amorphous In-Ga-Zn-O (In:Ga:Zn = 1:3:6), Ga atom (bonded to 4 O; to 5 O without the defect; 3.11 Å from the defect) at an O vacancy holding two H (charge +2; as one H on metal and a hydroxyl; the missing O was bonded to 3 In and 1 Zn; nearest metals In at 2.2 Å, In at 2.4 Å, Zn at 2.5 Å, In at 3.1 Å and In at 3.2 Å) by LAK on r2SCAN geometries (remark: such values missed their lab check; a learned potential made the glass) → nuclear quadrupole coupling constant C_Q of ⁷¹Ga -19.4 MHz
the reaction CH3CH2I* → CH3CHI* + H* on Ru(0001) precovered with 1.3 hfac per nm², 1.59 nm² cell, hfac: hexafluoroacetylacetonate by harmonic transition-state theory on rev-vdW-DF2 (remark: this method missed its lab check on clean surfaces' barriers; any barrier to entering the layer is left out; only an estimate, as no saddle converged; further bonds break past the saddle) → log10 of the unblocked reaction probability per gas-surface encounter at 300 °C (no blocking by the layer) 0.0
hydrogen interstitial (H_i) in low-density amorphous InGaZnO4, density 4.75 g/cc, realization no. 1 of the 168-atom cell by HSE06 (relaxed in HSE06) + transition-state theory with r2SCAN prefactors (remark: a learned potential made the glass; the activation energy is too high, to judge by measurements) → log10 of the defect diffusion coefficient in cm²/s at 100 °C, with the Fermi level at the CBM and trapping at charge -1 -15.6
H-terminated Si(111) (one H per top Si atom) with 2.6 HCl per nm² adsorbed, 1.15 nm² supercell by r2SCAN+rVV10 (remark: a rebuilt layer, which a real surface needn't reach; this method missed its lab check on level shifts) → energy of the highest occupied electronic state in the slab's upper half, with the vacuum level at zero -5.33 eV, lowest unoccupied state in the upper half of the slab, referenced to the vacuum level -3.94 eV
amorphous In-Ga-Zn-O (In:Ga:Zn = 5:1:3), O atom (neighbours Zn at 1.90 Å (which has 4 O), In at 2.07 Å (5 O), In at 2.11 Å (5 O); 2.89 Å from the defect) at an O vacancy (charge +2; the missing O was bonded to 3 In and 1 Zn; nearest metals Zn at 2.1 Å, In at 2.5 Å, In at 2.6 Å, In at 2.8 Å and Zn at 3.1 Å), smeared by 1 eV, energy axis anchored to the peak position measured for ZnO by r2SCAN with half a core hole (remark: not checked against measurements; a learned potential made the glass; includes a lasting rearrangement of the glass) → O K-edge XANES peak height (absolute cross section, peak 1 of 4) 0.60 Mb, σ_peak (O K-edge, 2nd of 4 peaks) 0.94 Mb, σ_peak (O K-edge XAS, peak 3 of 4) 0.75 Mb, photoabsorption cross-section σ at O K-edge peak 4 of 4 0.59 Mb
zinc blende silicon carbide, H_i center, spin-polarized, total moment 1 μB at charge state 0 and 0 μB at charge state -1, not the lowest-energy structure but a metastable one at charge state 0 by DD-r2SCAN (remark: one charge is never the lowest (negative U); such barriers missed their lab check, and real ones can be far lower) → classical activation energy for electron capture at charge 0, from the CC diagram 0.53 eV, Marcus-theory energy barrier to electron capture, initial charge 0 0.39 eV, non-radiative hole-capture barrier by Marcus theory, starting from charge state -1 0.19 eV
reaction HOCl + Ge(GeH3)4 → HCl + Ge(GeH3)3(OGeH3) in aqueous solution, 1 mol dm⁻³ in pure water, undissociated forms, no explicit solvent by LC-ωPBE-D3(BJ)/SMD//B3LYP-D4 (remark: checked against only a few measurements) → reaction free energy at 25 °C -244.8 kJ/mol
pristine monoclinic ZrO2(-111), surface O atom (bonded to 2 Zr, and to C of the adsorbate; level with the adsorbate-free surface's top heavy atom) beside intact adsorbed EtCOOH, adsorbate coverage of 0.75 per nm² by r2SCAN ΔSCF on r2SCAN+rVV10 geometries (remark: its lab check passed, but had no case like this; at best metastable, as a reacted form is lower; a bond of the surface opens) → O 1s BE (vs. E_vac of the adsorbate-free surface, one-point calibration to experiment) 536.53 eV, O 1s binding energy shift relative to the substrate peak 1.38 eV, ΔBE_initial(O 1s) vs. substrate peak 0.67 eV, ΔBE_final(O 1s) vs. substrate peak 0.71 eV
AlN(10-10) with Al–F and N–H capping, one per top atom, after 2.2 N per nm² have each given way to 3 F, reaction N(surface) + 3 HF(g) → 3 F(surface) + NH3(g), 0.93 nm² supercell by HSE06//r2SCAN+rVV10 (remark: not checked against measurements; a rebuilt layer, which a real surface needn't reach) → ΔEr averaged over coverage from 0 to this value -2.55 eV, average ΔE of reaction over the coverage range from 1.1 per nm² to the present coverage -3.13 eV
hydroxylated (0001) surface of α-Al2O3 at a bridging OH coverage of 15.3 nm⁻², gain peak (mostly the O-H stretch of hydrogen-bonded OH bonded to Hf) in the infrared difference spectrum (after less before, reacting groups only, field normal to the surface, 20 cm-1 line width) of the step O-H* + O-Hf(OH)3* → (O)2Hf(OH)2* + H2O (earlier: HfCl4 binds at O-H and loses Cl as HCl, then H2O replaces the grafted group's Cl with OH, releasing HCl (three times)), 1.4 nm² surface cell by r2SCAN+rVV10 (remark: such values missed their lab check in r2SCAN+rVV10; the product may have lower forms) → ω_harm 3734 cm^-1
first intermediate in the aqueous cleavage of the Hf-O bond of Hf(OSiH3)2(OH)-OSiH3 (a cluster model of a silicate of Hf) by H3PO4, 3 further explicit waters, etchant at 1 mol/L, a path on which the metal first binds the new group; at this point: with the bond whole and a new group other than water on the metal by ωB97M-V/SMD//B3LYP-D4 → bond order (Wiberg) of the Hf–O linkage to the departing fragment 0.66, intrinsic atomic orbital partial charge on the central hafnium atom 1.72 e, q_IAO(leaving O) -0.94 e
reaction SiCl* → Cl* + Si* on Ni-terminated δ-Ni2Si(100) (axes b < a < c) precovered with 15.3 Si per nm², supercell area of 1.05 nm² by r2SCAN+rVV10//rev-vdW-DF2 (remark: the same calculation in rev-vdW-DF2 missed its lab check on clean surfaces' barriers; the barrier may be too high, as the path starts above the reactants' lowest state; the clean surface's value is doubtful) → difference in gas-referenced transition-state energy between the covered and clean surfaces (covered − clean) 1.45 eV